DFT results

## O vacancy with added NH near the interface of SiO2 on the polar faces of 4H-SiC (model 3), 0.8 Å into the a-SiO2 from interface 1, (0001) Si face of 4H-SiC in contact with SiO2
HSE06 results
remark: one site in one model; one charge is only metastable; the passivant doesn't stay bonded at the defect; includes a wider rearrangement of the stack; its rebonding leaves an atom further out short of a bond; this method missed its lab check
transition level above valence band of 4H-SiC (+2/0): -0.32 eV

## silicon vacancy close to the interface between an Al2O3 overlayer and 4H-SiC(0001), SiC side of interface 2 between C-face 4H-SiC(000-1) and Al2O3, depth 1.4 Å, site with bonds to 4 C
HISS results
remark: one site in one model; a metastable level in HSE06; the defect moves or rebonds away from this site; includes a wider rearrangement of the stack; not converged with the cell's size; the same calculation in HSE06 missed its lab check
transition level above valence band of 4H-SiC (+2/+1): 3.33 eV